First-principles data

HSE06 hybrid DFT predicts that trigonal Co3Fe2 in P3m1 has a N(E) within ~0.4 eV of EF of 0.465 states/eV per atom, a spin polarization near the Fermi level of -51.17 % and a maximum local spin moment of 3.261 μ_B.